Cd4GeSi3SbAs7 (space group P1) / r²SCAN+rVV10 / density ρ: 5.27 g/cm³ / energy relative to the most stable decomposition products: 23 meV per atom / E_coh: 3.14 eV per atom
KCa4Hg2GaC16 (space group P3m1) / r²SCAN+rVV10 / density ρ: 3.93 g/cm³ / E_coh: 5.87 eV per atom / Fermi-level density of states: 0.312 per eV per atom
NbIr2 (space group P4/mcc) / r²SCAN+rVV10 / density ρ: 16.63 g/cm³ / energy relative to the most stable decomposition products: 478 meV per atom / E_coh: 7.49 eV per atom / Fermi-level density of states: 0.94 per eV per atom
Co3RuPd2 (space group P4/mmm) / r2SCAN / density ρ: 10.46 g/cm³ / energy relative to the most stable decomposition products: 139 meV per atom / E_coh: 4.65 eV per atom / Fermi-level density of states: 0.81 per eV per atom
ScVGe (space group P4/nmm) / r2SCAN / density ρ: 5.48 g/cm³ / energy relative to the most stable decomposition products: -7 meV per atom / E_coh: 4.88 eV per atom / Fermi-level density of states: 0.48 per eV per atom
TiB3O6 (space group Pnma) / r2SCAN / density ρ: 2.49 g/cm³ / energy relative to the most stable decomposition products: 41 meV per atom / E_coh: 6.71 eV per atom
Zr4Co2As5 (space group P-3m1) / r2SCAN / density ρ: 6.91 g/cm³ / energy relative to the most stable decomposition products: 105 meV per atom / E_coh: 5.14 eV per atom / Fermi-level density of states: 0.46 per eV per atom
MgHfSe3 (space group P6322) / r2SCAN / density ρ: 6.30 g/cm³ / energy relative to the most stable decomposition products: 147 meV per atom / E_coh: 4.51 eV per atom